Within CCSD(T)//ωB97X-D3(BJ), the gas-phase ion-pair formation e⁻ + SnMeI → SnMe⁺ + I⁻ + e⁻ (remark: not checked against measurements) is found to have a thermochemical threshold energy at 0 K of 6.58 eV.
interstitial oxygen in amorphous indium gallium zinc oxide (In:Ga:Zn = 4:2:3) (εF at the CBM, chemical potential from ½O2, site with a peroxo group for q = 0, binding Ga (1.92 Å) and Zn (2.08 Å) through one O, and two Zn (1.94, 1.99 Å) through the other) was studied in DD-PBE0 (remark: a learned potential made the glass; not checked against measurements, and a related check on crystals missed; one site in one model), where its formation energy (charge 0) equals 1.08 eV and its formation energy (charge -2) equals -1.27 eV.
A zinc monovacancy paired with indium on the zinc site (V_Zn–In_Zn) in ZnO (charge 0, spin 1/2, about C1 symmetry, nucleus: O with 4 Zn at 1.96 to 1.98 Å, 3.0 Å from the atom with the most spin) was studied in r2SCAN on HSE06 geometries (remark: in a test radical the isotropic part was over 25% off the all-electron value), where its isotropic ¹⁷O hyperfine coupling a equals -4.93 MHz and its axial ¹⁷O hyperfine coupling b (A∥ = a + 2b) equals -7.56 MHz.
The reaction Cl* + H* → HCl(g) (recombinative desorption) at two neighbouring rebonded atoms at a step's foot (Ge-Cl and Ge-H) on otherwise chlorine-covered silicon (001)-(2×1) surface with SB steps in the rebonded configuration (4.73 nm² simulation cell) was studied in transition-state theory on HSE06-D3(BJ)//r2SCAN+rVV10 with a CCSD(T) cluster correction (remark: r2SCAN+rVV10 missed its lab check on barriers; a state with two lone dangling bonds may have a lower, spin-polarized form; the products lie above the transition state; the saddle may be that of another motion), where its log10 of the rate constant of crossing the barrier in s⁻¹ (400 °C) equals -0.5, its log10 of the rate constant of crossing the barrier in s⁻¹ (600 °C) equals 2.9, its log10 of the rate constant of crossing the barrier in s⁻¹ (800 °C) equals 5.1 and its log10 of the rate constant of crossing the barrier in s⁻¹ (1000 °C) equals 6.5.
Within rev-vdW-DF2, N2O on clean NiSi(010) (Pnma setting, b the shortest axis) (molecular adsorption, coverage 0.89 nm⁻²) (remark: may include a relaxation of the slab itself; the thin slab distorts; the surface is metastable, as it has a lower form; at best metastable, as a reacted form is lower in r2SCAN+rVV10; a bond of the surface opens) is found to have a shortest bond from adsorbate O to surface Si of 1.74 Å.
Lithium on the zirconium site (Li_Zr) in ZrO2 (P42/nmc, #137) was studied in r2SCAN with HSE06 band edges (remark: the host's gap may be too narrow; the carriers probably lie mostly on the host's atoms), where its transition level above valence band (+2/-1) equals 1.26 eV, its transition level below conduction band (+2/-1) equals 4.45 eV, its transition level above valence band (-1/-3) equals 1.69 eV and its transition level below conduction band (-1/-3) equals 4.02 eV.
The reaction [CHO2]* + Ru(tmm)(CO)3 → [CHO2]Ru(tmm)(CO)2* + CO (Ru(tmm)(CO)3 = tricarbonyl(trimethylenemethane)ruthenium) at a full inhibitor layer of HCOOH (bound by HCOOH + OH* → CHO2* + H2O; 4.1 per nm²) on a-SiO2 (4.1 OH/nm²) (supercell area 1.45 nm², p_gas = 10 Pa) was studied in transition-state theory on optB88-vdW//r2SCAN+rVV10 (remark: not checked against measurements; an unconfirmed saddle; one patch of a glass that a learned potential made; the slab has a lower form; with estimated vibrations), where its log10 of the rate constant of the reaction from the adsorbed state in s⁻¹ (250 °C) equals -5.9.
SiMe3F adsorbed on Si(111), with one H on each top Si atom (molecular adsorption, coverage 0.87 nm⁻²) was studied in r2SCAN+rVV10, where its deformation energy of the surface equals 0.00 eV, its deformation energy of the adsorbate equals 0.00 eV, its interaction energy of the deformed adsorbate and surface equals -0.25 eV and its nonlocal dispersion term of the adsorption energy equals -0.22 eV.
the gas-phase dissociative electron attachment e⁻ + Zr(CF3)(OMe)3 → Zr(CF3)(OMe)2⁻ (rearranged) + OCH3 was studied in ωB97M-V//ωB97X-D3(BJ) (remark: not checked against measurements), where its thermochemical threshold energy at 0 K equals 1.90 eV.
Within r2SCAN+rVV10, an isolated slab with 6 metal-atom layers built from bulk non-polar Pbcn Hf0.5Zr0.5O2 in the (010) orientation (indices in the a, b, c = 4.9, 5.7, 5.2 Å setting, Hf/Zr alternating plane by plane, adsorbate-free) (remark: not checked against measurements) is found to have a mean cation Bader charge in cation layer 1 (counted from the face with the higher vacuum level) of 2.60 e, a mean cation Bader charge in cation layer 2 (counted from the face with the higher vacuum level) of 2.67 e, a mean cation Bader charge in cation layer 3 (counted from the face with the higher vacuum level) of 2.68 e, a mean cation Bader charge in cation layer 4 (counted from the face with the higher vacuum level) of 2.68 e, a mean cation Bader charge in cation layer 5 (counted from the face with the higher vacuum level) of 2.67 e and a mean cation Bader charge in cation layer 6 (counted from the face with the higher vacuum level) of 2.60 e.
Within LAK on r2SCAN geometries, an O atom (bonded to 1 In, 1 Ga and 1 Zn; 3.79 Å from the defect) at an O vacancy holding two H (charge +2; as one H on metal and a hydroxyl; the missing O was bonded to 1 In, 1 Ga and 1 Zn; nearest metals In at 2.0 Å, Ga at 2.0 Å, Zn at 2.5 Å, Zn at 2.9 Å and Ga at 2.9 Å) in amorphous phase of InGaZnO4 (3 K/ps quench) (remark: such values missed their lab check; a learned potential made the glass) is found to have a quadrupole coupling C_Q of ¹⁷O of 3.17 MHz.
a single Co adatom on 3% biaxially tensile-strained Cu(111) was studied in RPBE (remark: the same calculation in r2SCAN+rVV10 missed its lab check on metal adatoms), where its adsorption energy from the free atom (negative if bound) equals -2.347 eV.
a free pair of neutral gallium and tantalum atoms (lowest-lying electronic state obtained) was studied in scalar-relativistic r2SCAN, where its energy of the next electron configuration found above the lowest (0.35 Å apart) equals 0.06 eV, its energy of the next electron configuration found above the lowest (0.6 Å apart) equals 0.15 eV, its energy of the next electron configuration found above the lowest (0.7 Å apart) equals 0.38 eV, its energy of the next electron configuration found above the lowest (0.8 Å apart) equals 0.02 eV, its energy of the next electron configuration found above the lowest (0.9 Å apart) equals 0.51 eV and its energy of the next electron configuration found above the lowest (1 Å apart) equals 0.69 eV.
the gas-phase reaction ScCp2(SH) → ScCp2 + SH was studied in a collision-limit estimate on ωB97M(2)//PBE0-D3(BJ) (remark: not checked against measurements), where its log10 of an upper bound on the high-pressure rate constant in s⁻¹ (200 °C) equals -24.5, its log10 of an upper bound on the high-pressure rate constant in s⁻¹ (300 °C) equals -17.1 and its log10 of an upper bound on the high-pressure rate constant in s⁻¹ (400 °C) equals -11.9.
Within r2SCAN-D4//ωB97X-D3(BJ), the gas-phase dissociation Hf(NH2) → Hf + NH2 (remark: not checked against measurements; an atom's spin-orbit lowering may be too small) is found to have a bond dissociation energy at 0 K of 4.35 eV.
Nitrogen at an interstitial site paired with hydrogen at an interstitial site (N_i–H_i) in monoclinic HfO2 (P21/c, #14) (spin magnetic moments of 1 and 0 μB in charge states +3 and +2, respectively, metastable in charge state +2) was studied in hybrid DFT (HSE06) (remark: the pair isn't bound at some charges; such values missed their lab check), where its emission width at 0 K (electron capture at charge +3) equals 0.48 eV.
polar orthorhombic (Pca21) HfO2 with Al on 12.5% of the cation sites and compensating vacancies on 3.12% of the O sites (stress-free, one quasi-random Hf28Al4O62 cell, uniform polarization reversal with oxygen crossing the cation planes, through Pbcm) was studied in DFT (LDA) (remark: not checked against measurements; a more distorted form of the stress-free polar phase is lower), where its switching barrier equals 161.5 meV per formula unit, its energy of the reversed state relative to the start, with the dopants left in place equals 13.2 meV per formula unit and its spontaneous polarization (half the charge switched along c) equals 81.7 μC/cm².
the N(CH3)2 adsorbate on the Al/Rh-terminated RhAl(110) facet was studied in optB88-vdW//rev-vdW-DF2 (remark: the same calculation in rev-vdW-DF2 missed its lab check), where its formation energy (against CH4(g), NH3(g) and H2(g)) equals 1.28 eV.
Within harmonic transition-state theory on optB88-vdW//rev-vdW-DF2, CH3O_ads → CH3_ads + O_ads on silicon-terminated NiSi2(111) (remark: the same calculation in rev-vdW-DF2 missed its lab check on barriers) is found to have a log10 of the forward rate constant in s⁻¹ (200 °C) of -9.6, a log10 of the forward rate constant in s⁻¹ (300 °C) of -5.6, a log10 of the forward rate constant in s⁻¹ (400 °C) of -2.7 and a log10 of the backward rate constant in s⁻¹ (300 °C, per site at unit coverages) of -8.4.
Within B2GP-PLYP-D3(BJ)//ωB97X-D3(BJ), the gas-phase dissociative electron attachment e⁻ + RhCp(C2H4) → Rh(C2H4)⁻ + Cp (remark: not checked against measurements) is found to have a thermochemical threshold energy at 0 K of 3.21 eV.
the CH3CH2C(O)CCHC + O → CH3CHC(O)CCHC + OH reaction with all species adsorbed on Mo(110) was studied in rev-vdW-DF2 (remark: this method missed its lab check), where its activation barrier from the separately adsorbed reactants equals 1.32 eV.
an interstitial Ir solute atom in hydrogenated amorphous silicon carbonitride SiCN:H (39% H) (charge +1, Fermi level at the gap centre, ⟨lowest-energy site⟩ averaged over the simulation cells) was studied in DFT (r2SCAN) (remark: not checked against measurements; the glass is a bond-switching model; the glass settled further in some cells), where its solution energy (against bulk Ir) equals 2.26 eV and its solution energy (against a free Ir atom) equals -4.85 eV.
Within PBEsol + Boltzmann transport with a constant mean free path, Y3Ni6Al2 (Im-3m, #229) (r2SCAN lattice parameters and atomic positions) (remark: the same calculation in r2SCAN missed its lab check; the mean Hall coefficient's sign depends on the scattering that is assumed) is found to have an ordinary weak-field Hall coefficient at 295 K (negative if electron-like) of 4.06 ×10⁻¹⁰ m³/C.
Within hybrid DFT (HSE06), tungsten on the aluminum site (W_Al) in GaAl7N8 (Cm, #8) (ordered alloy, Wyckoff position 4b, coordinated by 4 N at an average distance of 1.89 Å) is found to have an emission width at 300 K (electron capture at charge +2) of 0.64 eV.